Simulation summary

* Ti15Mn8Co8Ga (No. 216): PBEsol, Reuss's bound at 300 K Reuss lower bound on the bulk modulus at room temperature from GGA-PBEsol 196.1 GPa